Calculated properties

| Formula | Space group | Theory | Result |
|---|---|---|---|
| In2TiF8 | C2/m, no. 12 | r2SCAN+U+rVV10 | average In Bader charge 1.57 e; average Ti Bader charge 2.57 e; average F Bader charge -0.72 e |
| CsMnICl6 | C2, no. 5 | r2SCAN+U+rVV10 | EFG tensor eigenvalue V_zz for Cs -4.98 ×10²¹ V/m²; η of the EFG at Cs 0.97; magnitude of e²qQ/h at the Cs site 0.413 MHz; highest nuclear quadrupole resonance frequency of cesium 0.080 MHz; EFG tensor eigenvalue V_zz for Mn 2.65 ×10²¹ V/m²; η of the EFG at Mn 0.11 |
| Cs2PaUS6 | Fm-3m, no. 225 | r2SCAN+rVV10 | average Cs Bader charge 0.82 e; average Pa Bader charge 2.34 e; average U Bader charge 2.19 e; average S Bader charge -1.03 e |
| YMn2AlC | Cmcm, no. 63 | r²SCAN | distance between the nearest manganese and carbon atoms 1.86 angstrom; distance between the nearest manganese and aluminum atoms 2.49 angstrom; distance between the nearest yttrium and carbon atoms 2.69 angstrom |
| CsThSe2F | P21/m, no. 11 | r2SCAN+rVV10 | number of 4p electrons per selenium atom in filled states 4.7; DOS-weighted average of E − E_VBM over occupied Se 4p states -0.89 eV; number of 2p electrons per fluorine atom in filled states 5.5; DOS-weighted average of E − E_VBM over occupied F 2p states -4.52 eV |
| C6H9N3O5 | P-1, no. 2 | r2SCAN+rVV10 | hole effective mass along the a axis 2.9 m_0 |
| ZrNbSi | Pnma | r²SCAN | Drude plasma energy ħΩ_p 3.03 eV; rms Fermi velocity ⟨v_F²⟩^(1/2) 3.31 ×10⁵ m/s; ρ_0 × λ 19.2 ×10⁻¹⁶ Ω m²; minimum plasma frequency 2.55 eV; largest principal plasma frequency 3.68 eV; resistivity–mean free path product along the best axis 13.0 ×10⁻¹⁶ Ω m² |
| CuMgF4 | I4/mcm, no. 140 | r²SCAN | density 4.36 g cm⁻³ |
| LaCu2GeP | P4/nmm | r²SCAN | ΔH_f -0.75 eV/atom |
| VZn6 | Fm-3m, no. 225 | r²SCAN | mean Bader atomic volume of vanadium 11.7 Å^3; mean Bader atomic volume of zinc 16.2 Å^3 |
| MnNiPdAl | F-43m, no. 216 | r²SCAN | ratio of absorption cross-section to particle volume for a small sphere suspended in water at wavelengths of 400 to 700 nm 24 μm²/μm³; ratio of absorption cross-section to particle volume for a small sphere suspended in water at wavelengths of 700 to 1350 nm 8.0 μm²/μm³ |
| NiRh4Pt3 | I4/mmm, no. 139 | r²SCAN | reflectivity at 450 nm 73 %; reflectivity at 550 nm 77 %; reflectivity at 633 nm 78 %; reflectivity at 650 nm 78 % |